Within r2SCAN, ScMnSi (P4/nmm, tetragonal) is found to have a shear modulus of 66.5 GPa, a Young's modulus of 162 GPa, a Poisson ratio of 0.22, a density of 4.24 g/cm³, a hydrostatic bulk modulus of 94.1 GPa and a universal anisotropy index of 0.15. In the lab, ScMnSi (Fe2P type, P-62m) shows a density of 4.44 g/cm³ (X-ray density, X-ray diffraction).